Simulation summary

[DFT (r2SCAN)] ZrVSe₄ (Pc): electronic DOS in a window of about ±0.4 eV centered on the Fermi energy = 0.289 states/eV per atom, electron spin polarization in an energy window around E_F = 63.90 %, maximum site-projected spin moment = 1.411 μB
[PW91] TaSnS₂ (P6₃/mmc): electronic DOS in a window of about ±0.4 eV centered on the Fermi energy = 0.314 states/eV per atom
[DFT (r2SCAN)] Sc4CuAgAl2 (P4/mmm): electronic DOS in a window of about ±0.4 eV centered on the Fermi energy = 0.666 states/eV per atom
[DFT (r2SCAN)] ordered Ca₀.₇₅Sr₀.₂₅ (Pm3̄m), neutral C interstitial defect (Cᵢ), supercell of 32 atoms: electronic DOS in a window of about ±0.4 eV centered on the Fermi energy = 1.053 states/eV per atom
[DFT-LDA] Zr6VTe2 (P-62m): electronic DOS in a window of about ±0.4 eV centered on the Fermi energy = 0.839 states/eV per atom
[DFT (r2SCAN)] zinc-blende CuO: electronic DOS in a window of about ±0.4 eV centered on the Fermi energy = 1.041 states/eV per atom
[PBE+D3(BJ)] TaWS₃Te (P3m1): electronic DOS in a window of about ±0.4 eV centered on the Fermi energy = 0.396 states/eV per atom
[DFT (r2SCAN)] RhCuAl6 (P4/mmm), Fe substituting for Al (next to 9 Al and 4 Rh), 1 in 24 (remark: doubtful): electronic DOS in a window of about ±0.4 eV centered on the Fermi energy = 0.402 states/eV per atom
[GFN1-xTB (tight binding)] Si₂CGe (P3m1), neutral Ge-on-Si antisite (Ge_Si) (site 1 of 6), supercell of 36 atoms: electronic DOS in a window of about ±0.4 eV centered on the Fermi energy = 0.114 states/eV per atom
[GFN1-xTB (tight binding)] WNbS2Se2 (P3m1): electronic DOS in a window of about ±0.4 eV centered on the Fermi energy = 0.525 states/eV per atom
[LDA+SOC] zinc-blende Sn₀.₅Ge₀.₅: electronic DOS in a window of about ±0.4 eV centered on the Fermi energy = 0.070 states/eV per atom
[GFN1-xTB (tight binding)] NbMoS₄ (P3̄m1), As incorporated on the S sublattice (As_S) (site 4 of 4), 12.5% As doping: electronic DOS in a window of about ±0.4 eV centered on the Fermi energy = 0.703 states/eV per atom
[DFT (PBEsol)] Ta₃Zr₃Sn₂ (Pmm2): electronic DOS in a window of about ±0.4 eV centered on the Fermi energy = 1.223 states/eV per atom
[LAK] NaPd₃O₄ (Pm3̄n), neutral Na-on-Pd antisite (Na_Pd), supercell of 32 atoms (remark: doubtful): electronic DOS in a window of about ±0.4 eV centered on the Fermi energy = 0.483 states/eV per atom
[DFT (PBEsol)] C15 ZrV2 (Fd-3m), Ru substituting for V, 1 in 16 (remark: doubtful): electronic DOS in a window of about ±0.4 eV centered on the Fermi energy = 1.510 states/eV per atom
[DFT (r2SCAN)] tetragonal YC2 (I4/mmm), neutral C vacancy, 24-atom cell: electronic DOS in a window of about ±0.4 eV centered on the Fermi energy = 0.235 states/eV per atom
[DFT (r2SCAN)] MoReS₂Te₂ (Imm2): electronic DOS in a window of about ±0.4 eV centered on the Fermi energy = 0.410 states/eV per atom
[DFT-LDA] WMoGeSi3 (Cm), Ga substituting for Ge, 16.7% Ga: electronic DOS in a window of about ±0.4 eV centered on the Fermi energy = 0.198 states/eV per atom
[DFT (PBEsol)] CoNi₃Si₈ (Pmmm), Mn incorporated on the Ni sublattice (Mn_Ni) (site 2 of 2), 1 in every 6 substituted: electronic DOS in a window of about ±0.4 eV centered on the Fermi energy = 0.265 states/eV per atom
[rev-vdW-DF2] TaW (Pm-3m): electronic DOS in a window of about ±0.4 eV centered on the Fermi energy = 0.700 states/eV per atom, isotropic shear modulus μ (Hill approximation) = 82.80 GPa, Young's modulus E in the Hill approximation = 223.9 GPa, Poisson's ratio (Hill) = 0.352, polycrystalline P-wave velocity = 4.484 km/s, speed of sound (shear waves, polycrystal) = 2.142 km/s
[DFT (PBEsol)] NbTi₃C₄ (Pmmm), B incorporated on the C sublattice (B_C) (site 2 of 3), 6.25% B doping: electronic DOS in a window of about ±0.4 eV centered on the Fermi energy = 0.246 states/eV per atom
[AM05] Ni₄AuCuSn₂ (R3̄m): electronic DOS in a window of about ±0.4 eV centered on the Fermi energy = 0.546 states/eV per atom
[DFT (r2SCAN)] ReTcO₆ (P4/mmm), neutral Re-on-Tc antisite (Re_Tc), supercell of 32 atoms: electronic DOS in a window of about ±0.4 eV centered on the Fermi energy = 0.241 states/eV per atom
[PBE+D3(BJ)] TiSnSe4 (P-3m1), Nb substituting for Ti, under +1% of biaxial strain in the (0001) plane, 1 in 4: electronic DOS in a window of about ±0.4 eV centered on the Fermi energy = 0.327 states/eV per atom